Computed values

formula, system, theory, N-H distance in the transition state (breaking bond) [Å], magnitude of the transition state's imaginary frequency (rigid slab) [cm-1], net Bader charge on the adsorbate in the transition state [e], zero-point correction to the forward barrier [eV]
N2H4* → NH2NH* + H* on Rh(111) with 2.5 Me-amd per nm², "1.57 nm² cell, Me-amd: N,N'-dimethylacetamidinate", rev-vdW-DF2, 1.50, 982, -0.02, -0.23